formula; space group; system; method; remark; surface energy γ [J m-2]
Pd2InSb; P21/c; (001) surface, 15.4 Å film; r2SCAN; -; 1.23
MnCo4Ga5; P4/mmm; (110) surface, 7.9 Å film; LDA; doubtful: it includes the strain energy of another functional's geometry; 2.04
(100)-oriented Sr2ScO3F surface; P4/nmm; 10.1 Å slab; HSE06; -; 0.80
(010)-oriented La2In surface; Pnma; 8.3 Å slab; PBEsol; -; 0.84
(110)-oriented Co3Pt2Al surface; P4/mmm; 7.6 Å slab; r2SCAN; -; 1.98
(010)-oriented Ag2CdSiS3Se surface; Cm; 15.7 Å slab; r2SCAN; -; 0.42
ZnVO3; P-1; (001) surface, 19.9 Å film; r2SCAN+rVV10; doubtful: it includes the strain energy of another functional's geometry; 0.65
(100)-oriented In3SnBi surface; C2/m; 11.4 Å slab; PBEsol; -; 0.43
(010)-oriented MgCdSSe surface; Cm; 10.4 Å slab; PET-OMAD-S (machine-learned potential); -; 0.41
(100)-oriented GaSb surface; I-4m2; 5.5 Å slab; vdW-DF3-opt2; doubtful: it includes the strain energy of another functional's geometry; 0.34
(100)-oriented CaIrNiP2 surface; I-4m2; 3.9 Å slab; PBEsol; -; 1.18
(010)-oriented SnSi6C surface; Cm; 3.6 Å slab; rev-vdW-DF2; doubtful: it includes the strain energy of another functional's geometry; 0.97
(100)-oriented NbAsO5 surface; P4/n; 16.5 Å slab; HSE06; -; 1.12
(100)-oriented TiPt5 surface; Cmmm; 5.8 Å slab; r2SCAN; -; 2.32
(110)-oriented CaSc4Zn5 surface; P4/mmm; 9.5 Å slab; PET-OMat-S (machine-learned potential); -; 1.00
(10-10)-oriented Mn5Co surface; P-62m; 3.7 Å slab; MEAM (force field); -; 1.67
(100)-oriented Sc2ZrIn surface; I4/mmm; 8.8 Å slab; MACE-MPA-0 (machine-learned potential); -; 1.26
(110)-oriented RbAlS2 surface; Ama2; 5.2 Å slab; SevenNet-0+D3(BJ) (machine-learned potential); -; 0.57
(001)-oriented wolframite-type GaNbO4 surface; -; 7.4 Å slab; HSE06; -; 1.35
(110)-oriented V3Ni2 surface; I4/mmm; 5.3 Å slab; MEAM (force field); -; 2.15
La4N2SSe2; C2/m; (010) surface, 4.0 Å film; r2SCAN; -; 0.70
(10-11)-oriented Ba2SeH2 surface; P-3m1; 17.3 Å slab; PET-OMat-S (machine-learned potential); -; 0.58
Mn6Ge2P; P-62m; (10-10) surface, 5.5 Å film; r2SCAN; -; 1.70
(110)-oriented Nb5W3 surface; P4/mmm; 11.4 Å slab; r2SCAN+SOC; -; 2.68
(11-20)-oriented BaVF6 surface; R-3m; 7.4 Å slab; r2SCAN; -; 0.25
(11-20)-oriented Ta2AlC MAX phase surface; -; 7.7 Å slab; PBEsol; -; 3.14
(110)-oriented ordered Mg0.5Hg0.5Te surface; I-42d; 13.7 Å slab; rVV10; doubtful: it includes the strain energy of another functional's geometry; 0.36
UHg2; P6/mmm; (10-10) surface, 4.4 Å film; PBEsol; -; 1.09
(11-20)-oriented V2CSn MAX phase surface; -; 6.2 Å slab; r2SCAN; -; 2.10
(101)-oriented FePt2 surface; I4_1/amd; 7.6 Å slab; MEAM (force field); -; 2.88
Ti3TaIn2C2; P3m1; (11-20) surface, 7.8 Å film; HSE06; doubtful: it includes the strain energy of another functional's geometry; 2.45
(100)-oriented CdHg2Se2Te surface; Cmc2_1; 13.2 Å slab; LDA; doubtful: it includes the strain energy of another functional's geometry; 0.24